Compound & Case & Theory & Remark & E_seg (vs. middle of the slab, negative = favorable) [eV per Si] \\
\hline
Pca2_1 HfO2 (111) slab in vacuum (6 cation layers) & polar axis c, with 1 × (OH⁻ added on the positive face and H⁺ added on the negative face), doped with 1 Si for Hf per 45 Å² cell, dopants in the outermost cation layer at the polarization's positive face & r2SCAN+rVV10 & this method missed its lab check & -1.394 \\
a free-standing (110) film of 6 cation layers cut from rutile (P42/mnm) GeO2 & 2×1 cell, bare, doped with 1 Si for Ge per 36 Å² cell, dopants in the outermost cation layer & one-shot HSE06 on r2SCAN+rVV10 orbitals and geometries & the same calculation in r2SCAN+rVV10 missed its lab check & 0.154 \\